Simulation summary

We ran PET-OMat-S (machine-learned potential) on V4SbSe8 in F-43m and found that its E_form is -0.59 eV per atom.
We ran r²SCAN on Ag₈As in I4/mmm, no. 139 and found that its E_form is 0.04 eV per atom.
We ran r²SCAN on Ti8Al2C3N3 in P-3m1 and found that its E_form is -1.29 eV per atom.
We ran GGA-PBEsol on ZnCo₂V₂ in P4/mbm, no. 127 and found that its E_form is -0.13 eV per atom.